trigonal YLuO3 (No. 156), (11-20) in-plane biaxial strain of -2% | PBE | strain along the (11-20) plane normal: 1.999 %
rhombohedral Pt2Cu3 (No. 166), (11-20) in-plane biaxial strain of +2% | PBE (remark: doubtful) | strain along the (11-20) plane normal: -1.329 %
trigonal Ru3Ir (No. 164), (11-20) in-plane biaxial strain of +1% | r2SCAN | strain along the (11-20) plane normal: -0.588 %
In2S3 (R-3c), +3% biaxial strain in the (11-20) plane | PBEsol | strain along the (11-20) plane normal: -2.955 %
trigonal AuCu5I6 (No. 156), (11-20) in-plane biaxial strain of +1% | PBEsol | strain along the (11-20) plane normal: -1.123 %
trigonal CeOTe (No. 156), (11-20) in-plane biaxial strain of -0.8% | PBE | strain along the (11-20) plane normal: 0.621 %
InGa2Al2N5 (R3m), -0.8% biaxial strain in the (11-20) plane | r2SCAN | strain along the (11-20) plane normal: 0.485 %
rhombohedral Ti8C5 (No. 166), (11-20) in-plane biaxial strain of +0.5% | PBEsol | strain along the (11-20) plane normal: -0.241 %
18H-SiC, (11-20) in-plane biaxial strain of -2% | PBEsol | strain along the (11-20) plane normal: 0.798 %
trigonal Sn5SiGe6 (No. 156), (11-20) in-plane biaxial strain of +3% | PBEsol | strain along the (11-20) plane normal: -1.809 %
trigonal EuCdZnP2 (No. 156), (11-20) in-plane biaxial strain of +1.5% | PBEsol | strain along the (11-20) plane normal: -0.982 %
rhombohedral AgInAsI (No. 160), (11-20) in-plane biaxial strain of -4.5% | LDA | strain along the (11-20) plane normal: 4.658 %